{"formula": "Al1 As3 B1 In1", "sg": "Imm2, orthorhombic", "case": "(100) surface plane, film 9.6 angstroms in thickness", "xc": "PBEsol", "surface formation energy [J/m2]": 0.59}
{"formula": "Ba1 O6 Sb1 Sr1 V1", "sg": "F4̄3m, cubic", "xc": "PBE", "remark": "doubtful", "near-Fermi-level density of states (DOS, window half-width ≈ 0.4 eV) [states/eV per atom]": 0.386, "DOS spin polarization near EF [%]": 97.07}
{"formula": "bismuth arsenide", "sg": "R3m, rhombohedral", "case": "neutral B at an interstitial site, As-rich limit, 32-atom supercell", "xc": "LAK", "remark": "doubtful: it includes the strain energy of another functional's geometry", "ΔEf [eV]": 3.22}
{"formula": "cubic Laves phase ZrMo₂", "case": "neutral vacant Mo site, 24 atoms/cell", "xc": "r2SCAN+rVV10", "near-Fermi-level density of states (DOS, window half-width ≈ 0.4 eV) [states/eV per atom]": 0.793}
{"formula": "MnNiSe2", "sg": "R3m", "case": "sheet, 2 layers", "xc": "rev-vdW-DF2", "remark": "doubtful", "E_vac − EF [eV]": 4.67}
{"formula": "NbN", "sg": "I41md", "xc": "PBE", "lattice parameter a [Å]": 2.912, "cell parameter along the c axis [Å]": 10.34}
{"formula": "Mo1 O9 W2", "sg": "Cmmm, orthorhombic", "xc": "SevenNet-l3i5 (machine-learned potential)", "remark": "doubtful: the cell and its end members may not have kept one structure", "ΔH_mix relative to WO₃ (P6/mmm) and MoO₃ (P6/mmm) [meV atom⁻¹]": 1.717}
{"formula": "cubic indium(III) nitride", "xc": "MACE-MPA-0 (machine-learned potential)", "longitudinal wave speed cL in a polycrystal [km/s]": 5.138, "aggregate shear-wave velocity VS [km/s]": 2.666, "Debye temperature (elastic) [K]": 351.0, "experiment": "InN (P63mc): Debye temperature 660 K (calorimetric, fit over narrow temperature range, heat capacity Debye fit)"}
{"formula": "CuAu-ordered GaAlN₂", "sg": "P4̄m2, tetragonal", "case": "S atom occupying a N lattice site, substitution level 1/16", "xc": "revPBE", "calculated largest spacing between adjacent energy levels near the Fermi level [eV]": 2.180, "calculated HOMO-LUMO energy gap ΔEHL [eV]": 0.000}
{"formula": "Pb3 S5 Sn2", "sg": "C2/m, monoclinic", "xc": "r²SCAN", "lattice parameter a [Å]": 13.89, "cell parameter along the b axis [Å]": 4.183, "cell parameter along the c axis [Å]": 10.26}
{"formula": "alpha-rubidium tetrafluoroaluminate", "sg": "P4/mbm, tetragonal", "case": "Cd atom occupying an Al lattice site, substitution level 1/4", "xc": "MS2", "net spin magnetisation per cell [Bohr magnetons]": 1, "maximum site-projected spin moment [Bohr magnetons]": 0.239}
{"formula": "pyrite-type osmium diselenide", "case": "(001) surface plane, film 8.9 angstroms in thickness", "xc": "PW91", "valence band maximum below the vacuum level [eV]": 4.78}
{"formula": "Al12 Hf3 Sc1", "sg": "P4mm, tetragonal", "xc": "PBE", "lattice parameter a [Å]": 4.007, "cell parameter along the c axis [Å]": 17.22}
{"formula": "iron carbide", "sg": "Pnma, orthorhombic", "case": "B atom occupying a C lattice site, dopant: B, 12.5%", "xc": "r²SCAN", "near-Fermi-level density of states (DOS, window half-width ≈ 0.4 eV) [states/eV per atom]": 0.566, "DOS spin polarization near EF [%]": -40.52, "net spin magnetisation per cell [Bohr magnetons]": 56.12, "maximum site-projected spin moment [Bohr magnetons]": 2.561}
{"formula": "Mo2 S8 V1 W1", "sg": "Pmm2, orthorhombic", "xc": "PBE", "near-Fermi-level density of states (DOS, window half-width ≈ 0.4 eV) [states/eV per atom]": 0.240}
{"formula": "Ti₂AlN MAX phase", "case": "neutral O at an interstitial site, 32 atoms per supercell, pure elements as reference", "xc": "LDA", "remark": "doubtful: it includes the strain energy of another functional's geometry", "ΔEf [eV]": -3.98}